With PBEsol, we obtain for a neutral Se vacancy (next to 3 Sb) in a sheet of InSbSSe2 (35-atom cell, from the pure elements) a defect formation energy of 1.5 eV.